DFT results

Cs2KBiCl6 (Fm-3m, cubic)
functional: r²SCAN, of the electrons alone
birefringence: 0.000
real part of the refractive index: 1.662